Calculated properties

When SnTe2 (P-3m1) is calculated with r2SCAN, the net spin moment is 0.0 μ_B/atom.